DFT results

## amorphous HfO2 with 6.7 OH per nm², reaction HfI4 → HfI4* (between the inhibitors) at a full inhibitor layer of (dimethylamino)trimethylsilane (bound by SiMe3(NMe2) + H* → SiC3H9* + C2H7N; 2.5 per nm²), less one molecule per cell,, 1.19 nm² cell, gas at 10 Pa
transition-state theory on HSE06-D3(BJ)//r2SCAN+rVV10 results
remark: not checked against measurements; a higher saddle may lie on the way; a lower path may exist; from a constrained structure, not a true saddle; one patch of a glass that a learned potential made; the top may be a constrained point on the way into the layer; with estimated vibrations
lg(k/s⁻¹) for the reaction starting from the adsorbed state, 250 °C: 2.7

## bare W(110), reaction C2F3O* + H2 → C2HF3O + H* at a full inhibitor layer of CF3COOH (bound by CF3COOH → C2OF3* + O* + ½ H2; 3.4 per nm²), 1.48 nm² cell, gas at 10 Pa
transition-state theory on rev-vdW-DF2//r2SCAN+rVV10 results
remark: r2SCAN+rVV10 missed its lab check on layers' densities and losses
decadic logarithm of the reverse reaction rate constant, k in s⁻¹, at 250 °C: 10.7
Arrhenius activation energy for product desorption into the gas phase at 250 °C: 1.90 eV
decadic logarithm of the rate constant for release of the gaseous product from the surface in s⁻¹ at 250 °C: 0.6
decadic logarithm of the reaction probability per incident molecule at 250 °C: -13.0

## bare TiN(100) slab, reaction [C4H9S]* + ZrCp(NMe2)3 → NMe2* + [C4H9S]Zr(C5H5)(NMe2)2 (ZrCp(NMe2)3 = (cyclopentadienyl)tris(dimethylamido)zirconium) at a full inhibitor layer of butanethiol (bound by BuSH → C4H9S* + ½ H2; 5.6 per nm²), cell footprint 1.78 nm²
optB88-vdW//r2SCAN+rVV10 results
remark: not checked against measurements; a structure isn't fully relaxed; from a constrained structure, not a true saddle; the reference layer relaxed to a lower form
ΔE‡ relative to the separated reactants: 7.01 eV
energy barrier with respect to the adsorbed state: 7.77 eV

## clean ruthenium (0001) surface, reaction Hf(NMe2)4 → Hf(NMe2)3* + NMe2* (Hf(NMe2)4 = tetrakis(dimethylamido)hafnium) at a full inhibitor layer of (dimethylamino)dimethyl(octyl)silane (bound by SiMe2(nOct)(NMe2) → SiC12H28N* + ½ H2; 1.9 per nm²), less one molecule per cell,, 1.57 nm² periodic slab, gas held at 10 Pa
transition-state theory on optB88-vdW//r2SCAN+rVV10 results
remark: not checked against measurements; the product can fall back, so it assumes a further step that takes 1 s; the reference layer relaxed to a lower form; with estimated vibrations
common logarithm of the net per-site reaction rate in s⁻¹ at 150 °C, competition from other reactions ignored: -21.5
common logarithm of the net per-site reaction rate in s⁻¹ at 250 °C, competition from other reactions ignored: -21.2
common logarithm of the net per-site reaction rate in s⁻¹ at 350 °C, competition from other reactions ignored: -21.0